| Crystal | Functional | Remark | Result |
|---|---|---|---|
| interface between Ta3La and a-HfO2 | DFT-r2SCAN | a learned potential made the glass; this method failed a lab check: effective work function on HfO₂ | effective workfunction Φ_eff 3.26 eV |
| Im-3 CoSb3(110) on C2/m Ga4GeO8(001) | r²SCAN+rVV10 with HSE06 band edges | - | valence band offset ΔE_v (positive if lower in the substrate) 3.72 eV; conduction band offset ΔE_c (positive if lower in the substrate) 0.264 eV |
| interface between CdTi and a-ZrO2 | DFT-r2SCAN | a learned potential made the glass | vacuum work function of the separated metal slab 3.48 eV; ideal work of separation with unrelaxed surfaces 2.27 J/m2 |
| Al0.3125Ga0.6875Sb/AlAs0.0625Sb0.9375 heterostructure (substrate: InAs(001)) | HSE06 with spin–orbit coupling | - | conduction band offset ΔE_c (positive if lower in the first layer) 0.115 eV; valence band offset ΔE_v (positive if lower in the second layer) 0.354 eV; calculated band gap E_g of the first layer 0.996 eV; calculated band gap E_g of the second layer 1.46 eV |
| YIr2(110) contact on ScAlO3(001) | r²SCAN+rVV10 with HSE06 band edges | this method failed a lab check: a barrier's change between two metals on one substrate | n-type Schottky barrier height 2.73 eV; p-type Schottky barrier height 3.80 eV |
| Au(100)/MgSe(100) stack | r²SCAN+rVV10 | - | shortest distance across the interface 2.73 Å; interface dipole 1.23 eV |
| Al(110)/Cu2ZnSiTe4(110) stack, lattice match 3 | r²SCAN+rVV10 | this method failed a lab check: work of separation | work of separation 0.875 J/m2 |
| BaAg5(0001)/hexagonal CdS(11-20) stack | r²SCAN+rVV10 | this method failed a lab check: work of separation | work of separation 1.10 J/m2 |